Computed values

1. AgAl3 [P-1]: r²SCAN resistivity times mean free path along worst axis 9.35 ×10⁻¹⁶ Ω m²
2. SrFeRhP2 [I-4m2]: r²SCAN resistivity times mean free path along worst axis 46.3 ×10⁻¹⁶ Ω m²